formula; symmetry; functional; magnetic moment [μB/atom]
Li3SrAlO4; P1; r2SCAN+rVV10; 0.0